Calculations on cubic Ag3Pb in Pm-3m with PW91 (remark: doubtful: it includes the strain energy of another functional's geometry) yield a ΔH_mix from the Fm-3m end members Pb and Ag of 96.99 meV atom⁻¹.